Within MACE-MPA-0 (machine-learned potential), Bi2SnZr6 (space group #189) is found to have a volume of 23.4 A^3/atom.
the Cu2GeHgS3Te (010) surface (space group #8) (slab thickness = 4.0 Å) was studied in optB88-vdW, where its ionization potential (IP) equals 5.82 eV.
Within r²SCAN, TiSe2 (titanium(IV) selenide) (space group #166) (remark: doubtful: it includes the strain energy of another functional's geometry) is found to have an E_form of -1.30 eV per atom.
Lu2S2Te (space group #71) was studied in LDA (remark: doubtful: it includes the strain energy of another functional's geometry), where its E_form equals -1.84 eV per atom.
Hf5NbRu4 (space group #123) was studied in r2SCAN+rVV10, where its E_form equals -0.67 eV per atom.
Within rMS-RPBEl, the Au2Ge2ScY (11-20) surface (space group #156) (slab thickness = 8.7 Å) (remark: doubtful: it includes the strain energy of another functional's geometry) is found to have an E_surf of 1.28 J/m^2.
The (001) surface of Mg3ZnAl (space group C2/m) (8.3 Å film) was studied in PET-OMat-S (machine-learned potential), where its E_surf equals 0.74 J/m^2.
Within LDA, N8Nb3TaZn2 (space group #166) (remark: doubtful: the cell and its end members may not have kept one structure) is found to have an energy of mixing ΔE_mix (reference states: ZnTa2N4 and ZnNb2N4, both in space group Fd-3m) of 0.619 meV atom⁻¹.
Within HSE06, a gallium substitutional on lead (Ga_Pb) (8-fold site) in orthorhombic lead zirconium oxide (site fraction 1/8) is found to have a substitution energy E_sub of 0.67 eV.
the CuPd2Zr (100) surface (space group #139) (slab thickness = 7.9 Å) was studied in GGA-PBEsol, where its E_surf equals 2.18 J/m^2.
Within HSE06, a substitutional chromium impurity (Cr_Cu) in Cu (copper) (space group #225) (site fraction 1/27) (remark: doubtful) is found to have a spin polarisation near the Fermi level of -11.08 %.
Within r2SCAN+rVV10, a silicon substitutional on germanium (Si_Ge) in GeHf3O8 (space group #121) (site fraction 1/4) is found to have a substitution energy E_sub of -3.12 eV.
the Au3Mn (100) surface (space group #139) (slab thickness = 6.0 Å) was studied in r²SCAN, where its net spin moment equals 1.16 μ_B/atom.
the NiPdSnTi (110) surface (space group #216) (slab thickness = 6.6 Å) was studied in LDA (remark: doubtful: it includes the strain energy of another functional's geometry), where its E_surf equals 1.65 J/m^2.
the C4NbTa2V (11-20) surface (space group #166) (slab thickness = 4.6 Å) was studied in r2SCAN+SOC, where its workfunction equals 4.12 eV.
Fe4RuZr5 (space group #123) was studied in MACE-MPA-0 (machine-learned potential), where its C44 equals 40.42 GPa, its Poisson's ratio (Voigt–Reuss–Hill average) equals 0.320, its isotropic aggregate V_P equals 5.200 km s⁻¹, its polycrystalline transverse sound velocity equals 2.676 km s⁻¹ and its θ_D from the mean sound velocity equals 351.7 K.
Within HSE03, La substituting for Ca in CaCuF5 (space group P-1) (1 in 4) (remark: not the ground state) is found to have a net spin magnetic moment per cell of 7 μ_B and a highest spin magnetic moment among all atomic sites of 1.246 μ_B.
LiC2O2 (space group C2/m) was studied in PBE0, where its calculated largest energy gap near the Fermi level equals 4.482 eV and its calculated energy gap between occupied and unoccupied states equals 4.482 eV.
Within B1WC, InAl2P3 (space group Cc) is found to have a calculated largest energy gap near the Fermi level of 2.368 eV and a calculated energy gap between occupied and unoccupied states of 2.368 eV.
the C2MoW (100) surface (space group #44) (slab thickness = 5.8 Å) was studied in r²SCAN, where its E_surf equals 3.78 J/m^2.
A ruthenium substitutional on rhodium (Ru_Rh) in FeNb6Rh (space group #200) (site fraction 1/4) was studied in HSE06 (remark: doubtful: the average over energy may be far from the value at the Fermi level itself, and can even change the other way), where its density of states N(E) averaged over approximately E_F ± 0.4 eV equals 0.500 states/eV per atom.
CaLaMg6 (space group #187) was studied in r²SCAN, where its density of states N(E) averaged over approximately E_F ± 0.4 eV equals 0.699 states/eV per atom.
Within HSE06, HfScSn (space group #129) (remark: doubtful: it includes the strain energy of another functional's geometry) is found to have an E_form of -0.57 eV per atom.
Within MACE-MPA-0 (machine-learned potential), Sc3ZrO6 (space group P21/m) is found to have a volume of 11.3 A^3/atom.
the pyrite-type platinic oxide (001) surface (slab thickness = 4.9 Å) was studied in SevenNet-l3i5 (machine-learned potential), where its E_surf equals 1.01 J/m^2.
Within HISS+SOC, Al2As6Ga3In (space group #5) is found to have a calculated band-gap energy of 1.86 eV.
the BiSbTi2Zr2 (100) surface (space group #107) (slab thickness = 7.9 Å) was studied in HLE17, where its density of states N(E) averaged over approximately E_F ± 0.2 eV equals 1.305 states/eV per atom.
Within GGA-PBEsol, AlN2Y (space group #33) is found to have a lowest zone-center optical phonon frequency (negative if imaginary) of 106.5 cm^-1.
The (11-20) surface of PbSnTe2 (space group R3m) (8.8 Å film) was studied in LDA, where its ionization potential (IP) equals 4.84 eV.
Within HSE06, Ag substituting for Fe in MnFe2Co3Ni6 (space group P2/m) (1 in 4) (remark: doubtful: it includes the strain energy of another functional's geometry) is found to have a substitution energy E_sub of 1.83 eV.
Cl substituting for O (site 1 of 3) in IrS2O8 (space group C2/m) (1 in 24) was studied in r2SCAN50 (remark: doubtful), where its calculated largest energy gap near the Fermi level equals 4.106 eV.
Within HSEsol, a neutral missing titanium atom (V_Ti) (site 4 of 5) in GeSi7Ti6Zr2 (space group #8) (32-atom simulation cell) is found to have a density of states N(E) averaged over approximately E_F ± 0.4 eV of 0.329 states/eV per atom.